Simulation summary

## Sn_Si substitutional defect at the (110) twin boundary in MnP-type NiSi, on a Si site at a distance of 1.9 Å from the grain boundary plane, 1 solute atom per 0.68 nm² of boundary
r2SCAN meta-GGA results
remark: not checked against measurements
E_seg relative to a substitutional site in bulk NiSi (negative if bound): 0.09 eV